Computed values

BaP [Pbca, orthorhombic], temp. 600 K by r2SCAN+rVV10 → lattice thermal conductivity κL 1.2 W/(m K), isotopically pure κph 1.2 W/(m K), lattice thermal conductivity at a grain size of 100 nm 0.99 W/(m K), thermal diffusivity of the lattice 0.95 mm²/s, volumetric specific heat at constant volume 1.26 MJ/(m³ K), heat-capacity-weighted anharmonic linewidth (% of frequency) 5.5
zinc-blende InAs [F-43m] by r2SCAN+rVV10 → indium phonon band centre 121 cm^-1, arsenic phonon band centre 173 cm^-1